Computed values

r2SCAN+U predicts that indium chromium fluoride (In3CrF6) in R-3 (remark: without LO-TO splitting) has a maximum zone-center phonon frequency (no LO-TO splitting) of 503 cm^-1.
r2SCAN gives barium monogermanide (BaGe) in Cmcm a plasma energy ħω_p of 1.8 eV, an RMS Fermi speed of 0.41 ×10⁶ m/s, a sum of the spin-up and spin-down DOS at the Fermi energy of 0.25 per eV per atom, an Eliashberg coupling constant λ of 0.18, a transport EPC parameter of 0.20 and an energy below which phonons contribute 50% of the transport coupling constant λ_tr of 12 meV.
r2SCAN+U gives bismuth nickel oxide (Bi2NiO6) in P42/mnm (at a temperature of 600 K) a wavenumber below which modes carry 50% of the heat in a polycrystal with 100 nm grains of 71 cm^-1 and a wavenumber below which modes carry 90% of the heat in a polycrystal with 100 nm grains of 191 cm^-1.
r2SCAN predicts that tantalum sulfide (Ta3S4) in P63/m has a density of states at the Fermi level with spin-orbit coupling of 0.44 per eV per atom and a SOC-corrected cohesive energy of 6.03 eV atom⁻¹.
r2SCAN+rVV10 predicts that trirhenium nonachloride (ReCl3) in R-3m has a linear strain along a (%) per 1% increase in volume of 0.03 and a Δc/c_0 in percent at a ΔV/V_0 of 1% of 0.94.
r2SCAN predicts that Ag2CoCr2S6 in C2/m has an average self-force constant of Ag of 82 N/m, an average self-force constant of Co of 241 N/m, an average self-force constant of Cr of 183 N/m and an average self-force constant of S of 161 N/m.
r2SCAN with spin–orbit coupling gives electrons in BiTe2 in C2/m (remark: The undoped crystal's own electrons and holes change the coefficient by 10 μV/K or more up to 10¹⁸ per cm³ at 300 K, up to 10¹⁹ at 600 K and up to 10²⁰ at 900 K, and the second set's often at heavier doping and lower temperature too. Those values, of which some even have their sign reversed, hang on the gap, and on giving electrons and holes the same relaxation time. r2SCAN usually makes a gap too narrow. HSE06 gives these bands a gap of 0.15 eV) a S at carrier concentration 1e+18 cm⁻³ and T = 300 K of -92 uV/K, a S at carrier concentration 1e+19 cm⁻³ and T = 300 K of -121 uV/K, a S at carrier concentration 1e+20 cm⁻³ and T = 300 K of -72 uV/K and a S at carrier concentration 1e+21 cm⁻³ and T = 300 K of -26 uV/K.
HSE06 with spin–orbit coupling predicts that Au2SeS in Cm has a S (undoped, τ ∝ 1/DOS, 300 K) of -571 uV/K, a S (undoped, τ ∝ 1/DOS, 600 K) of -343 uV/K and a S (undoped, τ ∝ 1/DOS, 900 K) of -260 uV/K.
r2SCAN+rVV10 predicts that Cs2Ag2ThSe4 in C2/m has an average self-force constant of Cs of 32 N/m, an average self-force constant of Ag of 47 N/m, an average self-force constant of Th of 153 N/m and an average self-force constant of Se of 86 N/m.
r2SCAN gives Ga7BN8 in Cm (at a temperature of 300 K) a median mean free path Λ of thermal energy carriers of 210 nm, a κ-weighted median phonon speed of 4.2 km/s and a τ_median of heat-conducting phonons of 40 ps.
r2SCAN predicts that CuMg2(PO4)2 in P-1 (at 300 K) has a wavenumber below which modes carry 50% of the heat in a polycrystal with 100 nm grains of 107 cm^-1 and a wavenumber below which modes carry 90% of the heat in a polycrystal with 100 nm grains of 238 cm^-1.
r2SCAN predicts that cesium fluorosulfonate (CsSO3F) in P21/c has a phonon contribution to the Helmholtz free energy (T = 50 K) of 76 meV per atom, a phonon contribution to the Helmholtz free energy (T = 100 K) of 70 meV per atom, a phonon contribution to the Helmholtz free energy (T = 200 K) of 51 meV per atom, a phonon contribution to the Helmholtz free energy (T = 298 K) of 24 meV per atom, a phonon contribution to the Helmholtz free energy (T = 600 K) of -93 meV per atom and a phonon contribution to the Helmholtz free energy (T = 1000 K) of -299 meV per atom.
r2SCAN predicts that barium lanthanum manganese nitride (BaLaMnN4) in P21/m has a static dielectric constant of 20.3.
r2SCAN+U and HSE06 predicts that strontium iron gallium oxide (Sr2FeGaO5) in Cmc21 has a static dielectric constant of 17.4.
r2SCAN+rVV10 gives barium erbium copper selenide (BaErCuSe3) in Cmcm a root-mean-square displacement of Ba along one axis at 298 K of 0.106 Å, a root-mean-square displacement of Er along one axis at 298 K of 0.088 Å, a root-mean-square displacement of Cu along one axis at 298 K of 0.119 Å and a root-mean-square displacement of Se along one axis at 298 K of 0.091 Å.
r2SCAN gives KSi2BO6 in P212121 (remark: signs depend on the cell's orientation) an electronic contribution to the Pockels coefficient r52 of 0.10 pm/V, an electronic contribution to the Pockels coefficient r41 of 0.10 pm/V and an electronic contribution to the Pockels coefficient r63 of 0.10 pm/V.
r2SCAN gives CaSi7N10 in Pc an elastic modulus c44 of 92.4 GPa, an elastic modulus c55 of 94.3 GPa, an elastic modulus c66 of 112 GPa, an elastic modulus c15 of -26.1 GPa, an elastic modulus c25 of -12.2 GPa and an elastic modulus c35 of -20.0 GPa.
r2SCAN predicts that TiAl3-type VPd3 (at a temperature of 600 K) (remark: metallic, and in good metals electrons carry most of the heat; the lattice part leaves out scattering by electrons, so may be too high) has a κ_ph ∥ a of 3.2 W m⁻¹ K⁻¹, a lattice contribution to the b-axis thermal conductivity of 3.2 W m⁻¹ K⁻¹ and a lattice part of the thermal conductivity along c of 3.3 W m⁻¹ K⁻¹.
r2SCAN gives intermetallic Mn2CoGa in Imm2 (at a temperature of 600 K) (remark: metallic, and in good metals electrons carry most of the heat; the lattice part leaves out scattering by electrons, so may be too high) a lattice thermal conductivity along the a axis within a single 100 nm grain of 6.9 W m⁻¹ K⁻¹, a lattice thermal conductivity κ_L of an individual 100 nm crystallite along the b axis of 6.3 W m⁻¹ K⁻¹ and an intragrain lattice thermal conductivity along c for a grain size of 100 nm of 5.2 W m⁻¹ K⁻¹.
r2SCAN with spin–orbit coupling predicts that holes in Na3TaF8 in C2/c (remark: The holes are so heavy that they may hop rather than move in bands, which the calculation assumes) has a maximum PF/τ at room temperature of 4.4 ×10¹⁰ W/(m K² s), a maximum PF/τ at 600 K of 3.8 ×10¹⁰ W/(m K² s) and a maximum PF/τ at 900 K of 3.3 ×10¹⁰ W/(m K² s).
HSE06 predicts that Gd2TiO5 in P21/c has an electronic contribution to the dielectric constant of 3.82, an optical index n of 1.95, a linear birefringence of 0.116, a below-bandgap Fresnel reflectance of 0.104 and an electronic polarizability of 13.3 Å³ per formula unit.
r2SCAN with spin–orbit coupling predicts that yttrium molybdenum nitride (YMoN3) in P21/m has a Seebeck coefficient along the most conductive principal axis at 900 K without doping of 494 uV/K, a S (undoped, second-best conducting axis, 900 K) of -238 uV/K and a thermoelectric power of the undoped crystal along its least conducting principal axis at 900 K of -365 uV/K.
r2SCAN gives lithium cadmium tin sulfide (Li2CdSnS4) in Pmn21 (at a temperature of 300 K) a frequency at 50% cumulative lattice thermal conductivity of 35 cm^-1 and a frequency at 90% cumulative lattice thermal conductivity of 97 cm^-1.
r2SCAN gives Cd3O2S in Cc an elastic modulus c46 of -10.1 GPa.
r2SCAN with spin–orbit coupling gives lanthanum indium sulfide (LaInS3) in Pnma (remark: The undoped crystal's own electrons and holes change the coefficient by 10 μV/K or more up to 10¹⁸ per cm³ at 900 K, and the second set's often at heavier doping and lower temperature too. Those values hang on the gap, and on giving electrons and holes the same relaxation time. r2SCAN usually makes a gap too narrow. HSE06 gives these bands a gap of 1.79 eV) a n_i at 900 K of 6.5e+16 cm⁻³.
r2SCAN+rVV10 predicts that CsErSiS4 in P212121 (remark: without LO-TO splitting) has a maximum zone-center phonon frequency (no LO-TO splitting) of 573 cm^-1.
r2SCAN+U predicts that MgFeSiO4 olivine (at a temperature of 300 K) has a lattice thermal conductivity along the a axis within a single 100 nm grain of 3.0 W m⁻¹ K⁻¹, a lattice thermal conductivity κ_L of an individual 100 nm crystallite along the b axis of 6.6 W m⁻¹ K⁻¹ and an intragrain lattice thermal conductivity along c for a grain size of 100 nm of 6.1 W m⁻¹ K⁻¹.
r2SCAN predicts that Zn2TeS in Cm has a calculated direct band gap with SOC of 1.52 eV.
r2SCAN+rVV10 predicts that rubidium yttrium telluride (RbYTe2) in P63/mmc has a root-mean-square displacement of Rb along one axis at 298 K of 0.138 Å, a root-mean-square displacement of Y along one axis at 298 K of 0.103 Å and a root-mean-square displacement of Te along one axis at 298 K of 0.104 Å.
r2SCAN gives potassium yttrium copper sulfide (KY2CuS4) in Cmcm (at a temperature of 600 K) a frequency at 50% cumulative lattice thermal conductivity of 49 cm^-1 and a frequency at 90% cumulative lattice thermal conductivity of 119 cm^-1.
r2SCAN predicts that lanthanum aluminum oxide (La3AlO6) in Cmc21 has a largest ω_LO among the polar modes of 758 cm^-1.
r2SCAN and r2SCAN+rVV10 gives silver gallium tin selenide (AgGaSnSe4) in I-4 an electronic contribution to the dielectric constant of 7.60, an ionic permittivity of 2.71, an optical index n of 2.76, a linear birefringence of 0.048, a below-bandgap Fresnel reflectance of 0.219 and an electronic polarizability of 30.4 Å³ per formula unit.